Simulation summary

Calculations on the reaction La-O + H2O → La-OH + H-O of one molecule with one La-O bond in amorphous LaAlO3 network (at one 2.48 Å bond picked as typical, with the attacked La bonded to 8 O, and the leaving O to 4 La at angles of 94°, 98° and 147° to the bond) with r2SCAN+rVV10 (remark: a learned potential made the glass; other bonds change too; the attacked bond doesn't fully break) yield a ΔZPE‡ relative to the separated gas molecule and glass host of 0.02 eV and a ZPE(products) − ZPE(free reactant molecule) − ZPE(empty glass) of 0.13 eV.

Calculations on the etch step (*O)3Si(OH) + HF(g) → (*O)2SiF(OH) + *OH (HF breaking the Si-O back bond, with a neighbouring group of the surface as the proton's relay) on amorphous SiO2 with 1.4 free OH per nm² (at the Si that starts bonded to O at 1.62, O at 1.63, O at 1.65 and O at 1.66 Å, whose 1.63 Å bond breaks, 1.45 nm² cell) with HSE06-D3(BJ)//r2SCAN+rVV10 with a ωB97M-V cluster correction (remark: not checked against measurements; one patch of a glass that a learned potential made; one site of one small amorphous model; other bonds change too; the surface is metastable, as it has a lower form) yield a reaction energy ΔEr (product relative to isolated reactants) of -1.37 eV.

Calculations on the reaction [C6H17N2Si]* + RuCpEt(CO)2 → [C6H17N2Si]Ru(C5H5)Et(CO)* + CO (RuCpEt(CO)2 = dicarbonyl(cyclopentadienyl)(ethyl)ruthenium) at a full inhibitor layer of bis(dimethylamino)dimethylsilane (bound by SiMe2(NMe2)2 → SiC6H17N2* + ½ H2; 1.9 per nm²) on bare Ru(0001) (1.57 nm² cell) with r2SCAN+rVV10 (remark: an unconfirmed saddle) yield a Ru–N distance of the forming or breaking bond in the activated complex of 2.83 Å and a Ru–C distance of the forming or breaking bond in the activated complex of 2.61 Å.

Calculations on Zr incorporated on the Hf sublattice (Zr_Hf) in monoclinic hafnium dioxide (neutral, averaged over directions) with r2SCAN + T-matrix and Boltzmann transport (remark: this method missed its lab check; the host's anharmonic force constants fit less well than usual) yield a κph (T = 300 K, n_def = 1 × 10¹⁷ cm⁻³) of 13.0 W/(m·K), a kL (300 K, defect conc. 1e18 cm⁻³) of 13.0 W/(m·K), a lattice thermal conductivity at 300 K for a defect concentration of 1 × 10¹⁹ cm⁻³ of 13.0 W/(m·K), a kph (300 K, defect conc. 1e20 cm⁻³) of 12.6 W/(m·K) and a κ_lat(300 K) at a defect concentration of 1×10²¹ cm⁻³ of 10.4 W/(m·K).

Calculations on the gas-phase reaction Al(dmap)Cl2 → AlCl2 + dmap (dmap: 1-dimethylamino-2-propoxide) with RPBE//PBE0-D3(BJ) (remark: not checked against measurements) yield an enthalpy of reaction at 298 K of 462.2 kJ/mol.

With rev-vdW-DF2//r2SCAN+rVV10, we obtain for bis(ethylcyclopentadienyl)ruthenium adsorbed on a full inhibitor layer of acetic acid (bound by AcOH + NH2* → C2H3O2* + NH3; 4.3 per nm²) on a-Si3N4 with an areal density of 4.3 per nm² for NH2 and 4.3 per nm² for NH (1.16 nm² cell) (remark: not checked against measurements; one patch of a glass that a learned potential made; the slab has a lower form) a molecular adsorption energy, E(surface + molecule) − E(surface) − E(molecule) of -0.68 eV.

Calculations on W at a symmetric tilt GB (Σ11, GB plane (332), rotation axis [1-10]) in Mo (bcc) (substituting for Mo, 4.3 solute atoms per nm²) with PBEsol + Landauer transport (remark: the same calculation in r2SCAN missed its lab check on pure metals' clean boundaries; the solute hardly binds there; the solute's site lies off the boundary plane; may not be converged) yield a solute-induced increase in specific grain boundary resistance of 0.016 fΩ m², a RA of 0.901 fΩ m², an average reflection probability R of 52.9 % and a Landauer G/A of 0.5868 ×10¹⁵ S/m².

Calculations on an O vacancy (charge +1; the missing O was bonded to 3 In; nearest metals In at 2.0 Å, In at 2.2 Å, In at 2.3 Å, In at 3.1 Å and In at 3.6 Å) in a-InGaZnO (In:Ga:Zn = 10:1:1) with HSE06 on r2SCAN geometries (remark: not checked against measurements; a learned potential made the glass; it may ionize in a larger cell; this form is never the stable one in HSE06) yield an rms EPR linewidth ΔB_rms (whole pattern, In, Ga and H hyperfine structure) of 278.8 mT, an rms width of the whole ESR spectrum from In, Ga and H hyperfine coupling with the dominant nucleus omitted of 57.5 mT and a spin participation ratio (as a fraction of a cell of about 180 atoms) of 0.054.

Calculations on the P + Ar system (two neutral atoms in free space) (lowest electronic state found, classical scattering by the repulsive part of the potential, by centre-of-mass energy) with scalar-relativistic Hartree-Fock (remark: not checked against measurements) yield a MTCS at 100 eV of 3.44 Å², a MTCS at 300 eV of 1.88 Å², a MTCS at 1000 eV of 0.801 Å² and a MTCS at 3000 eV of 0.341 Å².

Calculations on the reaction CH3CH2CH* → CH3CH2C* + H* on Si-terminated ZrSi2(021) (axes c < a < b) with rev-vdW-DF2 yield a r(C···H) of the scissile bond in the transition structure of 1.63 Å, a magnitude of the TS imaginary frequency with the slab atoms held fixed of 1073 cm-1, a net Bader charge on the adsorbate in the activated complex of -1.45 e and a ΔZPE‡ (forward) of -0.14 eV.

With r2SCAN-D4/SMD//B3LYP-D4, we obtain for the aqueous cleavage of the Si-O bond of SiH(SiH3)2-OH (a cluster model of silicon) by HF with H3O⁺ (3 further explicit waters, etchant at 1 mol/L, its parts already together, associative path) (remark: this method missed its lab check; the change with temperature is unreliable) a log₁₀(k_TST/s⁻¹) per bond (80 °C, [preassociated etchant] = 1 M) of 4.8.

Calculations on water-solvated SiH(SiH3)2-Br (before any attack on the bond shown by the dash) with B3LYP-D4/C-PCM yield a d(Si–Br) for the bond to the leaving group of 2.293 Å.

Calculations on gaseous NFCl2⁻ (doublet, in loosely held pieces, anion of: dichlorofluoroamine) with ωB97X-D3(BJ) yield a harmonic normal-mode frequency no. 1 of 6 counted from the lowest of 75 cm-1, a harmonic normal-mode frequency no. 2 of 6 counted from the lowest of 90 cm-1, a harmonic normal-mode frequency no. 3 of 6 counted from the lowest of 160 cm-1, a harmonic normal-mode frequency no. 4 of 6 counted from the lowest of 423 cm-1, a harmonic normal-mode frequency no. 5 of 6 counted from the lowest of 731 cm-1 and a harmonic normal-mode frequency no. 6 of 6 counted from the lowest of 955 cm-1.

With PBEsol on rescaled r2SCAN geometries (VASP), we obtain for N_Si at a single Shockley stacking fault (1SSF) of type (3,1) on (0001) in silicon carbide in No. 186 (4H polytype, Zhdanov numbers counted towards the Si face, charge +1) (remark: not checked against measurements; uncertain by about 0.005 eV from the potential step across the fault) an energy change on moving the guest from a bulk cubic site on its lower-energy side of the polar fault to the site nearest the fault plane (negative if bound) of 0.074 eV and an energy change on moving the guest from a bulk cubic site on its lower-energy side of the polar fault to the lowest-energy site near the fault (negative if bound) of -0.014 eV.

With HSE06, we obtain for Si at a substitutional site (Si_Ge) in α-germanium (in its lowest form at each charge) a formation energy change ΔE_form of the defect in charge state 0 for a -1.5% hydrostatic change in cell volume of -24 meV, a formation energy change ΔE_form of the defect in charge state 0 for a +1.5% hydrostatic change in cell volume of 23 meV, a ΔE_form (-2% biaxial strain, (001) plane, q = 0) of -41 meV, a ΔE_form (+2% biaxial strain, (001) plane, q = 0) of 40 meV, a change in defect formation energy at -1% strain under uniaxial stress along [110], charge state 0 of -10 meV and a change in defect formation energy at +1% strain under uniaxial stress along [110], charge state 0 of 10 meV.

With binary-encounter-Bethe (BEB) theory on Hartree-Fock orbitals with an ωB97M-V threshold, we obtain for gaseous Cu(NH2)2 (name: diamidocopper) (remark: not checked against measurements; its ionization threshold is unsure; Hartree-Fock's electronic state may differ from DFT's) a total ionisation cross section σ_ion for 70 eV electrons of 8.31 Å², a total ionisation cross section σ_ion for 100 eV electrons of 8.30 Å², a total ionisation cross section σ_ion for 200 eV electrons of 7.05 Å², a total ionisation cross section σ_ion for 500 eV electrons of 4.51 Å² and a total ionisation cross section σ_ion for 1000 eV electrons of 2.86 Å².